Computed values

AuCd-type MoPt, under uniaxial strain of -1% in the [100] direction by revTPSS => theoretical bandgap 0.00 eV
Cu2AuTe6 (copper gold telluride) (space group P-31m) by HISS+SOC => theoretical bandgap 0.00 eV